DFT results

Compound, Symmetry, Case, Theory, Phonon frequency at 50% of cumulative κ_lat (grain size 100 nm) [cm⁻¹], Phonon frequency at 90% of cumulative κ_lat (grain size 100 nm) [cm⁻¹]
tetragonal ZnSiSb2, I-42d, T = 300 K, r²SCAN+rVV10, 64, 114